{"formula": "BaHfF6", "sg": "R-3", "xc": "r2SCAN", "centre of the filled Ba p states [eV]": -8.15, "height of the F p band's lower edge above the Ba p band's upper edge [eV]": 4.73}
{"formula": "BaF₆KY", "sg": "F4̄3m", "xc": "r2SCAN", "centre of the filled Ba p states [eV]": -7.90}